AM05 run on Ba8NBi4F in C2/m, +1% uniaxial strain along [001], other dimensions held finished: energy relative to the unstrained cell = 0.736 meV/atom, uniaxial stress, positive in tension = 0.608 GPa
r2SCAN run on titanium aluminum carbide 312 in P63/mmc, no. 194, -2% (0001) biaxial strain finished: energy relative to the unstrained cell = 14.18 meV/atom, mean in-plane stress, positive in tension = -9.145 GPa